DFT results

## PbTi2O6 (C2/m, monoclinic)
HSE06 results
formation energy from the elements: -2.36 eV/atom

## Zn15NiO16 (Cm, monoclinic)
r2SCANh results
remark: the magnetic order is undecided
net spin moment: 0.06 μB per atom

## Zr2PtSi2 (C2/m, monoclinic), (001) facet
r²SCAN results
surface energy γ: 1.89 J m-2

## Ba4ZrO6 (R-3c, rhombohedral), (11-20) facet
r²SCAN results
surface energy γ: 0.65 J m-2

## CoNiSi (Pnma)
r²SCAN results
shear modulus: 95 GPa
E-modulus: 247 GPa

## BiNiO3 (P-1)
r2SCAN+U+rVV10 results
bulk modulus B: 132 GPa

## In3Te4 (P-3m1, trigonal)
rev-vdW-DF2 results
density ρ: 5.64 g/cm3
E_hull (compound itself excluded from the hull): 61 meV atom⁻¹
electronic density of states at the Fermi level N(E_F): 0.58 per eV per atom

## Sr9Ni7O21 (R-3c, rhombohedral)
r2SCAN+U results
formation energy from the elements: -2.07 eV/atom

## Mg2ScSbO6 (R3)
r2SCAN+rVV10 results
shear modulus: 100 GPa
E-modulus: 251 GPa

## Sb8Se9S3 (P-1, triclinic), As substituting for S (As(S))
the study of a defect (r2SCAN+rVV10, against HSE06's band edges) results
defect formation enthalpy at mid-gap E_F under the growth conditions most favourable to the defect: 0.49 eV

## Th2(CN2)N2 (P-3m1, trigonal), (01-11) facet
r²SCAN results
ionization energy: 4.34 eV

## HfZrO4 (P2_1/c, monoclinic), interstitial F atom (F(i))
SCAN results
binding energy of a single interstitial F atom: -0.06 eV
V(host + one F atom) − V(host): 0.2 Å^3
change in total cell magnetisation on addition of one fluorine atom: 1 μ_B

## brownmillerite Ca2Al2O5, (110) facet
r2SCAN+rVV10 results
remark: may be polar
surface energy γ: 2.50 J m-2

## Sc11Ga20NbO48 (F222, orthorhombic)
r²SCAN results
bulk modulus B: 183 GPa

## perovskite SrHfS3 (Pnma), (010) surface
r²SCAN results
surface energy γ: 0.69 J m-2

## B27 HfB
LDA results
net spin moment: 0.00 μB per atom